Computed values

Calculations on Ti substituting for Ru at the coincidence interface of RuAl(110) with N-terminated TiN(111) (one solute atom per 1.64 nm², matched at 13:21 surface cells, rotated by 11.3°, TiN strained by 1.7% and -1.2%) with RPBE (remark: not checked against measurements; an idealized interface, with no sites tried inside the TiN) yield a ΔE_seg for the lowest-energy segregation site, bulk RuAl substitutional reference (negative = attractive) of -2.45 eV.